Computed values

formula; theory; interfacial energy [J m-2]
CaSi on α-Ga2O3(0001); DFT (r2SCAN); -3.28